PtAl2 [Fm-3m], Li migration by the vacancy mechanism, on Al's site, paired with a vacancy of Al, rich limits set by the pure elements or spontaneous vacancies, ignoring other compounds
functional: PBEsol on r²SCAN geometries
remark: the same calculation in r2SCAN missed its lab check; diffusion in real samples may be far faster
Pt-rich activation energy for diffusion via equilibrium vacancies: 2.12 eV
Al-rich activation energy for diffusion via equilibrium vacancies: 3.41 eV

interstitial Hf in amorphous Ta50N32O18, relaxation started from the biggest holes in the network, averaged over sites
functional: RPBE on r²SCAN geometries
remark: not checked against measurements; a learned potential made the glass
incorporation energy with respect to bulk Hf: -0.68 eV